Cu6SeO5 (Cm)
functional: PBEsol
density: 6.266 g/cm³
average nearest-neighbor distance: 1.868 Å
unit-cell edge length a: 6.206 Å
b-axis lattice constant: 2.868 Å
lattice constant c: 16.10 Å
β angle of the conventional unit cell: 92.47 degrees

AlGa3O6 (Cm), (010) plane strained biaxially by +2%, remaining dimensions unchanged
functional: PBE
hole effective mass (harmonic mean over directions): 3.635 m0

BaTaO3 (Pm-3m), under biaxial strain of +2% in the (111) plane
functional: r2SCAN+rVV10
V/N: 14 Å^3/atom

Al2CdSe4 (Fd-3m)
functional: PBEsol
density: 5.055 g/cm³
average nearest-neighbor distance: 2.572 Å
unit-cell edge length a: 10.82 Å
mean bond length between the Al site and its 6 nearest neighbours: 2.568 Å
experiment: density = 5.13 g/cm³ (spinel, calculated from X-ray cell; phase made at 4.5 GPa and 400 C), a = 10.77 Å (spinel, metastable high-pressure phase)